First-principles data

| Compound | Space group | Case | Functional | Vacuum work function [eV] |
|---|---|---|---|---|
| Ti5WGe2Si2 (100) | #65 | 3.5 Å film | DFT-r2SCAN | 3.91 |
| LaGa2Si2 (10-11) | #164 | 13.0 Å film | DFT-PBEsol | 3.85 |
| TiW2NbO8 (100) | #35 | 10.1 Å film | DFT-PBEsol | 3.99 |
| IrZn2Ge (0001) | #194 | 12.3 Å film | rev-vdW-DF2 | 4.12 |